Computed values

Crystal & Space group & Case & experiment & Theory & Remark & Result \\
\hline
monoclinic ordered Si₀.₅Ge₀.₃Sn₀.₂ & Cm & - & - & GGA-PBE & - & a-axis lattice constant 7.086 angstrom; cell length b 4.092 angstrom; lattice constant c 16.92 angstrom \\
orthorhombic TaHf₃Si₈ & C222 & - & - & GGA-PBE & - & DOS within ~0.4 eV of E_F 0.250 states/eV per atom \\
trigonal Al₂BAs₃ & P3m1 & (112̄0)-oriented surface, 7.6 Å slab & - & GGA-PBEsol & - & ionization energy 5.21 eV \\
zincblende Si₀.₅Ge₀.₅ & - & neutral V_Ge center, supercell of 32 atoms & - & GGA-PBE & doubtful: the moment doesn't fit the electron count, so bands are partly filled on this k-mesh & net magnetic moment of the simulation cell (spin only) 0.665 Bohr magnetons; maximum atom-resolved spin moment 0.039 Bohr magnetons \\
GeSi2N4 & P21/m & Sb substituting for Ge, 1 in 4 & - & LDA & doubtful: the moment doesn't fit the electron count, so bands are partly filled on this k-mesh & net magnetic moment of the simulation cell (spin only) 0.875 Bohr magnetons; maximum atom-resolved spin moment 0.165 Bohr magnetons \\
rhombohedral Sn₂K₂O₃ & - & Bi_Sn center, sublattice concentration 1/8 & - & HSE & doubtful & calculated widest band gap in the vicinity of the Fermi level 0.918 eV; net magnetic moment of the simulation cell (spin only) 1 Bohr magnetons \\
trigonal TiPBr & P3m1 & two-dimensional crystal, 3-layer-thick film & - & LDA & - & calculated band gap 0.41 eV \\
Bi3SbTe6 & - & neutral Te vacancy (site 5 of 6) in a sheet, 20-atom cell & - & PBE+D3 & doubtful & ionization energy 4.74 eV \\
trigonal PbSn₂SeTe₂ & P3m1 & (112̄0)-oriented surface, 8.8 Å slab & - & GGA-PBEsol & - & calculated band gap 0.60 eV \\
monoclinic SnZrS₄ & P2/m & - & - & PBE+D3(BJ) & - & compression modulus 35 GPa \\
orthorhombic CoFe₆Mn & Amm2 & neutral V_Fe center (site 1 of 4), supercell of 32 atoms & - & GGA-PBEsol & - & avg. 1NN radial relaxation around the defect (+ outward, − inward) -0.069 angstrom; maximum displacement of a host atom from its unrelaxed position 0.076 angstrom \\
chalcopyrite InCuSe₂ & - & (110)-oriented surface, 8.2 Å slab & InCuSe2 (chalcopyrite, I-42d): electron affinity 4.58 eV (300 K) & GGA-PBEsol & - & electron affinity 4.39 eV \\